Computed values

1. Sc3Hf2N4 [C2/m], (001) surface, 20.2 Å film: r2SCAN+SOC work function φ 3.72 eV
2. tetragonal HfZr3O8 [No. 89]: MACE-MPA-0 (machine-learned potential) formation energy from the elements -3.52 eV per atom
3. tetragonal MgIrZn2 (1 0 0) surface [No. 139], film 3.8 angstroms in thickness: r2SCAN meta-GGA nearest-neighbor distance averaged over all atoms 2.554 Å, film thickness measured between the outermost atomic centers 3.635 Å, closest atom–atom distance 2.545 Å
4. tetragonal Ru4Pt2CoNiAl8 [No. 139]: OFR2 (remark: doubtful: it includes the strain energy of another functional's geometry) formation energy from the elements -0.78 eV per atom